HSE06 ΔSCF on r2SCAN geometries run on glassy InGaZnO4, In atom (neighbours O at 2.05, 2.11, 2.15, 2.17 and 2.20 Å; nearest metal Zn at 3.01 Å; 2.26 Å from the defect) at an O vacancy (charge +2; the missing O was bonded to 2 In, 1 Ga and 1 Zn; nearest metals In at 2.3 Å, In at 2.3 Å, Zn at 2.5 Å, Ga at 2.9 Å and Ga at 3.2 Å) (remark: not checked against measurements; a learned potential made the glass; without the cell's charged background, about 0.2 eV higher per unit of positive charge) finished: In 3d core-level shift (CLS) from the mean In binding energy in the pristine film = 0.51 eV